{"compound": "FeNbO4", "space_group": "Cmmm", "system": "+2% biaxial strain in the (001) plane, other dimensions held", "method": "DFT-PBEsol", "remark": "not the ground state; doubtful", "mean density of states in a window of roughly ±0.2 eV centred on EF [states/eV per atom]": 0.146, "spin polarization near the Fermi level [%]": -31.85}
{"compound": "VCuCsN₂", "space_group": "P4̄m2, #115", "system": "keeping the RbCuVN₂ lattice", "method": "DFT-PBEsol", "mean density of states in a window of roughly ±0.2 eV centred on EF [states/eV per atom]": 0.489, "spin polarization near the Fermi level [%]": 1.37}